Q: What does TASK give for a C dangling bond (backed by three C, a C on a Si site of the top layer) with added SH near the interface of SiO2 on the polar faces of 4H-SiC (model 4) (1.1 Å from the SiO2/4H-SiC(0001) Si-face interface (interface 1), on the 4H-SiC side) (remark: one site in one model; one charge is only metastable; a lower structure may be missing; the passivant also bonds to other atoms; its rebonding leaves an atom further out short of a bond; its depth differs with its charge; the same calculation in HSE06 missed its lab check)?
A: The ε(+2/+1) − E_VBM, 4H-SiC is -0.43 eV and the ε(+2/0) − E_VBM, 4H-SiC is -0.44 eV.